Simulation summary

A sheet of Janus SnSSe in P3m1 (2 layers) was studied in PBE+D3(BJ), where its energy of cleavage equals 0.4 J m-2.
Within GGA-PBE, the TiHfSi4(110) surface in F222 (4.3 Å thin film) is found to have a surface formation energy of 1.8 J m-2.
Within LDA, the BSbO4(110) surface in I41/amd (6.7 Å thin film) (remark: doubtful: it includes the strain energy of another functional's geometry) is found to have a surface formation energy of 1.6 J m-2.
Within GGA-PBE, the β-PbLi(110) surface in Pm-3m (12.6 Å thin film) is found to have a work function of 3.8 eV.
the BaTeS2(100) surface in P-421m (14.4 Å thin film) was studied in GGA-PBE, where its CBM depth below vacuum equals 4.0 eV.
Within GGA-PBE, the Sn2AuNi(11-20) surface in P-3m1 (8.4 Å thin film) is found to have a density of electronic states g(E) within roughly 0.2 eV on either side of the Fermi level of 0.725 states/eV per atom.
Cl substituting for S (site 4 of 5) in Ti2Sn2S5Te3 in Pm (20% Cl) was studied in LDA+SOC, where its density of electronic states g(E) within roughly 0.4 eV on either side of the Fermi level equals 0.371 states/eV per atom.
A neutral missing Al atom (v(Al)) (site 4 of 5) in Al5PAs4 in Cm (30 atoms per supercell) was studied in GGA-PBE, where its average displacement of first-nearest-neighbor atoms away from the defect site equals -0.171 angstrom and its displacement d_max of the most displaced host atom equals 0.180 angstrom.
the MoNb(010) surface in Cmmm (13.8 Å thin film) was studied in AM05, where its work function equals 4.1 eV.
Within GGA-PBEsol, Zr at the Nb position (Zr(Nb)) in WC-type niobium mononitride (site fraction 1/18) is found to have a density of electronic states g(E) within roughly 0.4 eV on either side of the Fermi level of 0.186 states/eV per atom.
Within GGA-PBE, AuCu5Sn6 in P-3m1 is found to have a density of electronic states g(E) within roughly 0.4 eV on either side of the Fermi level of 0.346 states/eV per atom.
Within HSE06, AlInPAs in P3m1 is found to have a calculated electronic band gap of 2.1 eV.
Within r²SCAN, Sn at the In position (Sn(In)) in GaInZn3O6 in R3m (site fraction 1/4) (remark: doubtful) is found to have a substitution energy of 0.9 eV.
Within LDA, a neutral missing S atom (v(S)) (site 4 of 7) in W2Nb2S7Se in P3m1 (36-atom supercell, referenced to the pure elements) (remark: doubtful: it includes the strain energy of another functional's geometry) is found to have a defect formation energy of 4.1 eV.
the Ru2TaScSi2(100) surface in Pmn21 (6.0 Å thin film) was studied in r2SCAN+rVV10, where its density of electronic states g(E) within roughly 0.2 eV on either side of the Fermi level equals 0.612 states/eV per atom.
the PbGe(110) surface in F-43m (13.7 Å thin film) was studied in GGA-PBE, where its surface formation energy equals 0.5 J m-2.